* TiNiSnS3 (P21/m): rVV10 shear modulus (Hill average) 22.61 GPa, Young's modulus (Hill average) 58.17 GPa, Poisson's ratio (Hill average) 0.286
* Zn2CdHgTe2Se2 (C2): SevenNet-0+D3(BJ) (machine-learned potential) shear modulus (Hill average) 11.77 GPa, Young's modulus (Hill average) 32.69 GPa, highest zone-centre vibration of the computed cell 189.7 cm⁻¹, energy of mixing from Zn2CdHgSe4 and Zn2CdHgTe4 in the I-42m structure 7.854 meV/atom, Poisson's ratio (Hill average) 0.389, longitudinal speed of sound in a polycrystal 3.219 km/s
* SnSi7Ge8 (P3m1): GGA-PBEsol shear modulus (Hill average) 50.23 GPa, Young's modulus (Hill average) 123.6 GPa, elastic constant C11 149.6 GPa, elastic constant C12 46.99 GPa, elastic constant C13 29.24 GPa
* ordered Cs2S0.5Te0.5 (R-3m): MACE-MPA-0 (machine-learned potential) shear modulus (Hill average) 5.83 GPa, Young's modulus (Hill average) 15.49 GPa, Poisson's ratio (Hill average) 0.328, longitudinal speed of sound in a polycrystal 2.495 km/s, transverse speed of sound in a polycrystal 1.264 km/s, elastic Debye temperature 112.7 K
* TaSe2H (Cm): HSE06+D3 shear modulus (Hill average) 30.33 GPa, Young's modulus (Hill average) 74.75 GPa, Poisson's ratio (Hill average) 0.232
* LuHOS (P21/m): GGA-PBEsol shear modulus (Hill average) 34.60 GPa, Young's modulus (Hill average) 90.61 GPa, Poisson's ratio (Hill average) 0.310, longitudinal speed of sound in a polycrystal 4.382 km/s, transverse speed of sound in a polycrystal 2.301 km/s, elastic Debye temperature 316.1 K
* HfTaSi (P4/mbm): MACE-MPA-0 (machine-learned potential) shear modulus (Hill average) 88.11 GPa, Young's modulus (Hill average) 226.6 GPa, elastic constant C11 278.1 GPa, elastic constant C12 121.5 GPa, elastic constant C13 129.2 GPa, elastic constant C33 269.6 GPa
* Sb2SSe2 (R-3m): DFT-LDA shear modulus (Hill average) 29.53 GPa, Young's modulus (Hill average) 73.55 GPa, elastic constant C11 106.3 GPa, elastic constant C12 28.95 GPa, elastic constant C13 31.00 GPa, elastic constant C33 56.68 GPa
* KNa2YBr6 (R3): PET-MAD-S 1.6 (machine-learned potential) shear modulus (Hill average) 6.30 GPa, Young's modulus (Hill average) 16.73 GPa, elastic constant C11 24.13 GPa, elastic constant C12 13.71 GPa, elastic constant C13 11.63 GPa, elastic constant C33 24.11 GPa
* La3ScLu4S12 (Pm): PET-OMAD-S (machine-learned potential) shear modulus (Hill average) 17.26 GPa, Young's modulus (Hill average) 47.10 GPa, highest zone-centre vibration of the computed cell 308.5 cm⁻¹, energy of mixing from LaLuS3 and ScLuS3 in the Pnma structure 5.966 meV/atom, Poisson's ratio (Hill average) 0.364, longitudinal speed of sound in a polycrystal 3.797 km/s
* InGa2AsSb2 (Imm2): GGA-PBEsol shear modulus (Hill average) 29.43 GPa, Young's modulus (Hill average) 74.45 GPa, Poisson's ratio (Hill average) 0.265, Vickers hardness (empirical estimate) 4.444 GPa
* PbAl2O4 (lead aluminate) (Ama2): GGA-PBEsol shear modulus (Hill average) 38.41 GPa, Young's modulus (Hill average) 97.54 GPa, Poisson's ratio (Hill average) 0.270, longitudinal speed of sound in a polycrystal 4.734 km/s, transverse speed of sound in a polycrystal 2.658 km/s, elastic Debye temperature 363.8 K
* MoWS3 (Pm): SevenNet-l3i5 (machine-learned potential) shear modulus (Hill average) 40.60 GPa, Young's modulus (Hill average) 106.7 GPa, highest zone-centre vibration of the computed cell 409.0 cm⁻¹, energy of mixing from Mo2S3 and W2S3 in the P21/m structure -2.426 meV/atom, Poisson's ratio (Hill average) 0.314, longitudinal speed of sound in a polycrystal 4.469 km/s
* ordered InSb0.75P0.25 (P-43m): r2SCAN meta-GGA shear modulus (Hill average) 23.89 GPa, Young's modulus (Hill average) 61.40 GPa, energy of mixing from InP and InSb in the F-43m structure 37.28 meV/atom, Poisson's ratio (Hill average) 0.285, Vickers hardness (empirical estimate) 3.608 GPa, longitudinal speed of sound in a polycrystal 3.822 km/s
* SbAsSSe2 (Cm): PET-OMat-S+D3(BJ) (machine-learned potential) shear modulus (Hill average) 20.76 GPa, Young's modulus (Hill average) 51.83 GPa, highest zone-centre vibration of the computed cell 252.8 cm⁻¹, energy of mixing from Sb2SSe2 and As2SSe2 in the R-3m structure 2.461 meV/atom, Poisson's ratio (Hill average) 0.248
* Mg2Ni4C (I41/amd): MACE-MPA-0 (machine-learned potential) shear modulus (Hill average) 64.98 GPa, Young's modulus (Hill average) 166.5 GPa, elastic constant C11 251.2 GPa, elastic constant C12 82.07 GPa, elastic constant C13 80.88 GPa, elastic constant C33 169.4 GPa